Computed values

We ran DFT-HSE06 on hexagonal GeNiZr (10-10) (space group P63mc) (t_film = 10.6 Å) and found that its N(E) within ~0.2 eV of E_F is 0.269 states/eV per atom. When the (10-10) surface of Y6PdBi2 (space group P-62m) (14.5 Å film) is calculated with r2SCAN+D3(BJ)-ATM, the N(E) within ~0.2 eV of E_F is 1.133 states/eV per atom. We ran r2SCAN+D4 on monoclinic Au2Ca3Sr4 (010) (space group C2/m) (t_film = 6.2 Å) and found that its N(E) within ~0.2 eV of E_F is 0.942 states/eV per atom. When Sc4AsTe4 (space group C2/m) is calculated with r2SCAN+SOC, the N(E) within ~0.2 eV of E_F is 0.335 states/eV per atom. When tetragonal AgAl (100) (space group P4/mmm) (t_film = 7.1 Å) is calculated with DFT-HSE06 (remark: doubtful), the N(E) within ~0.2 eV of E_F is 0.362 states/eV per atom. We ran vdW-DF-C09 on monoclinic CaGa4 (space group C2/m) and found that its N(E) within ~0.2 eV of E_F is 0.173 states/eV per atom. When TaPd (space group P4/nmm) is calculated with r2SCAN+SOC, the N(E) within ~0.2 eV of E_F is 0.520 states/eV per atom and the Fermi-surface average of v_F is 4.918 10⁵ m/s. We ran DFT-r2SCAN on tetragonal CaPPt3 (space group I4mm) and found that its N(E) within ~0.2 eV of E_F is 0.575 states/eV per atom.